DFT results

ordered Na$_{0.5}$Li$_{0.5}$GdMgSiO$_{4}$F$_{2}$ (I4$_{1}$/acd) by an estimate of Ce³⁺'s light (r2SCAN+U ΔSCF and a learned potential's force constants, scaled to measurement) → estimated energy of Ce³⁺'s 5d-4f emission 2.56 eV
NaNpO$_{4}$ (C2/m) by r2SCAN → calculated least direct gap 1.38 eV
HgZnGa$_{3}$As$_{3}$Se$_{2}$ (C2) by r2SCAN+rVV10 → volume 23.6 Å³/atom
MoPt2-type WPt$_{2}$ by r2SCAN with the RPA's correction → mean energy of a set of vacancies with the RPA's correction 2.33 eV
Cs4Sc3O6 (P-31m) by r2SCAN → energy of formation -2.52 eV/atom
BaPdBN (P4/nmm) by r2SCAN → surface energy of the lowest termination of the easiest face 0.35 J/m², work function of the lowest termination of the easiest face 1.72 eV
rock salt ThN (Fm$\bar{3}$m), isolated O solute atom by r2SCAN → heat of solution of O on N's site -5.91 eV, heat of solution of O on N's site at saturation 0.38 eV, change of volume by one atom of O on N's site -2.2 Å³
Rb$_{2}$GdYO$_{4}$ (P2/m) by r2SCAN+U, at the ground state's structure → estimated depth of Ce³⁺'s 5d level below the conduction band 0.06 eV